Computed values

crystal & symmetry & functional & permittivity at 633 nm (ε1) & permittivity at 633 nm (ε2) \\
\hline
PtV$_2$N & R$\bar{3}$m & r2SCAN & -3.7 & 30 \\
ZnRh$_2$Y & Fm$\bar{3}$m & r2SCAN & 0.23 & 13 \\
IrMoTa$_2$ & Fm$\bar{3}$m & r2SCAN & 22 & 30 \\
Pd$_2$BaP$_4$ & I4/mmm & r2SCAN & 4.1 & 12 \\
AgK$_3$Se$_4$ & Immm & r2SCAN+rVV10 & 1.5 & 1.9 \\
Bi$_2$Ca & Cmcm & r2SCAN+rVV10 & -5.3 & 18 \\
AlCuHf & Imm2 & r2SCAN & -0.21 & 15 \\
VCuSb & I4/mmm & r2SCAN & 6.1 & 16 \\
Ru$_3$LaSi$_2$ & P6/mmm & r2SCAN & 7.5 & 20 \\
SnPt$_3$Ca$_2$ & R$\bar{3}$m & r2SCAN & -9.7 & 15 \\
Zn$_3$Nd & Pnma & r2SCAN & -0.57 & 23 \\
Sc2MoC2 & C2/c & r2SCAN & 1.3 & 9.3 \\